DFT results

compound & symmetry & method & result \\
\hline
Mo₇Ag & P4/mmm, tetragonal & MACE-MPA-0 (machine-learned potential) & lowest optical phonon at the zone centre (negative if imaginary) 89.14 cm⁻¹ \\
KSrNb₂O₆ & P4/mmm, tetragonal & DFT-PBEsol & lowest optical phonon at the zone centre (negative if imaginary) 92.33 cm⁻¹; resistivity from phonons at 300 K (in the basal plane) 12.61 μΩ cm; resistivity from phonons at 300 K (along c) 11.62 μΩ cm; electron-phonon coupling constant λ 0.180; electrons' mean free path at 300 K 17.90 nm \\